Calculated properties

## orthorhombic MnRh2WO8 (manganese rhodium tungsten oxide) (space group Cmmm, no. 65), -3.6% biaxial strain in the (100) plane, other dimensions held
GGA-PBEsol results
total magnetic moment per atom: 0.19 μB/atom

## trigonal Ba3SrFe2Se9 (barium strontium iron selenide) (space group P3m1, no. 156), at 6 GPa
r²SCAN results
remark: not the ground state
total magnetic moment per atom: 0.08 μB/atom

## orthorhombic intermetallic ScWFe (space group Imma, no. 74)
r²SCAN results
total magnetic moment per atom: 0.28 μB/atom

## orthorhombic intermetallic MnPd11 (space group Immm, no. 71), +1.6% biaxial strain in the (001) plane
r²SCAN results
remark: not the ground state
total magnetic moment per atom: 0.66 μB/atom

## NaCrS2 (space group P-3m1), on the lattice of NaRhS2
WC results
total magnetic moment per atom: 0.75 μB/atom

## orthorhombic CrNiSi (chromium nickel silicide) (space group Pnma, no. 62), spins up-down-up-down
r²SCAN results
total magnetic moment per atom: 0.00 μB/atom

## monoclinic MgVI4 (magnesium vanadium iodide) (space group C2/m, no. 12), spins 120° spiral
HSE06+D3(BJ) results
total magnetic moment per atom: 0.00 μB/atom

## Ba2MnTaO6 (space group Fm-3m), on the lattice of Ba2YbTaO6
MGGAC results
total magnetic moment per atom: 0.40 μB/atom

## tetragonal LaMnSb2 (lanthanum manganese antimonide) (space group P4/nmm, no. 129), on the lattice of YMnSb2
HSE results
total magnetic moment per atom: 0.02 μB/atom

## MnFe3PtNi3 (space group Imm2), -0.5% biaxial strain in the (001) plane
GGA-PBEsol results
total magnetic moment per atom: 1.51 μB/atom

## tetragonal intermetallic FeMnPt3Ni (space group P4mm, no. 99)
r²SCAN results
remark: not the ground state
total magnetic moment per atom: 1.49 μB/atom

## tetragonal Sm4SbSe3 (space group I4/mmm, no. 139), -2% biaxial strain in the (001) plane
HISS results
remark: doubtful: the cells may be in different spin or electronic states, so their differences needn't come from the stated change
total magnetic moment per atom: 2.88 μB/atom

## tetragonal intermetallic Mn2SnAl (space group P4/mmm, no. 123)
PBEsol+SOC results
total magnetic moment per atom: 1.10 μB/atom

## orthorhombic Hf2ZrVN4 (hafnium zirconium vanadium nitride) (space group Pmmm, no. 47)
MS1 results
total magnetic moment per atom: 0.27 μB/atom

## monoclinic Li2GaMnSe4 (lithium gallium manganese selenide) (space group P2/m, no. 10), on the lattice of Li2ScMnSe4
r²SCAN results
total magnetic moment per atom: 0.50 μB/atom

## B2 MnNi
GGA-PBEsol results
total magnetic moment per atom: 0.00 μB/atom

## tetragonal intermetallic MnPtCu2 (space group P4/mmm, no. 123)
mTASK results
total magnetic moment per atom: 1.19 μB/atom

## monoclinic intermetallic Co2Pt2NiAl (space group C2/m, no. 12), -3% uniaxial strain along [001]
GGA-PBEsol results
total magnetic moment per atom: 0.59 μB/atom

## cubic CsMnCl3, +3% biaxial strain in the (001) plane, other dimensions held
DFT-LDA results
total magnetic moment per atom: 0.00 μB/atom

## tetragonal intermetallic Pt2NiZn (space group I4/mmm, no. 139), spins alternating (110) planes
OFR2 results
total magnetic moment per atom: 0.00 μB/atom

## monoclinic MnIrO4 (manganese iridium oxide) (space group P21, no. 4)
DFT-LDA results
total magnetic moment per atom: 0.39 μB/atom

## tetragonal intermetallic Ti3Fe4 (space group I4/mmm, no. 139), on the lattice of Mn3Fe4
GAM results
remark: doubtful
total magnetic moment per atom: 0.89 μB/atom

## cubic intermetallic MnFe3Pt12 (space group Im-3m, no. 229)
GGA-PBEsol results
remark: not the ground state
total magnetic moment per atom: 1.09 μB/atom

## Mn2Fe2Pt3 (space group Cm), on the lattice of Mn2Fe2Co3
GGA-PBEsol results
remark: doubtful: a control may not isolate what it is meant to, or may not be quite as described
total magnetic moment per atom: 0.10 μB/atom

## tetragonal Fe2WCSn (space group P4/mmm, no. 123)
HSE results
total magnetic moment per atom: 0.82 μB/atom

## monoclinic BaVAs2O8 (space group C2/m, no. 12), at 5 GPa
r²SCAN results
total magnetic moment per atom: 0.08 μB/atom

## Mn2FeGe3 (space group Cmmm)
r²SCAN results
total magnetic moment per atom: 1.02 μB/atom

## orthorhombic intermetallic Co5CuAg6 (space group Cmmm, no. 65)
HISS results
total magnetic moment per atom: 0.82 μB/atom

## tetragonal RbCuMnTe2 (rubidium copper manganese telluride) (space group I-4m2, no. 119), +2.4% uniaxial strain along [001]
GGA-PBEsol results
total magnetic moment per atom: 1.00 μB/atom

## magnetite (Fe3O4) (space group Fd-3m), -1% uniaxial strain along [110]
MS-PBEl results
total magnetic moment per atom: 0.57 μB/atom
expt.: unstrained Fe3O4 (inverse spinel, Fd-3m): saturation moment per atom 0.57 μB (0 K, rounded value)

## tetragonal GdPd2P2 (gadolinium palladium phosphide) (space group I4/mmm, no. 139), on the lattice of GdNi2P2
r²SCAN results
total magnetic moment per atom: 1.40 μB/atom

## tetragonal intermetallic Pd6NiBi (space group P4/mmm, no. 123)
OFR2 results
total magnetic moment per atom: 0.20 μB/atom